| Crystal | Space group | Method | Lowest photon energy with direct absorption coefficient α_dir ≥ 1 μm⁻¹ [eV] | Calculated energy difference ΔE (absorption onset minus band gap) [eV] | Lowest photon energy with direct absorption coefficient α_dir ≥ 10 μm⁻¹ [eV] | 589 nm absorption coefficient due to k-conserving transitions [per μm] | Ideal solar cell efficiency for a 0.5 μm thick absorber with direct absorption only [%] |
|---|---|---|---|---|---|---|---|
| C14H18BrNO3S | P-1 | r2SCAN+rVV10 shifted to the HSE06 gap | 5.04 | 0.01 | 5.06 | 0.00 | 0.0 |
| CdAgNaCl4 | Imma | r2SCAN+rVV10 shifted to the HSE06 gap | 4.07 | 0.11 | 5.43 | 0.00 | 0.0 |
| B2O3 | C2/m | r2SCAN+rVV10 shifted to the HSE06 gap | 7.64 | 1.10 | 8.84 | 0.00 | 0.0 |
| W2RbCs3S8 | P-3m1 | r2SCAN+rVV10 shifted to the HSE06 gap | 3.18 | 0.14 | 3.25 | 0.00 | 3.0 |
| C4H10K2O12P4Zn2 | P-1 | r2SCAN+rVV10 shifted to the HSE06 gap | 7.11 | 0.40 | 7.71 | 0.00 | 0.0 |
| AlGaCaSe4 | P4/nbm | r2SCAN+rVV10 shifted to the HSE06 gap | 3.53 | 0.24 | 4.22 | 0.00 | 1.0 |
| InBe2KF8 | C2/m | r2SCAN shifted to the HSE06 gap | 7.53 | 0.19 | 8.57 | 0.00 | 0.0 |
| C2H6MnO6S | Fddd | r2SCAN+U+rVV10 shifted to the HSE06 gap | 6.62 | 0.19 | 7.74 | 0.00 | 0.0 |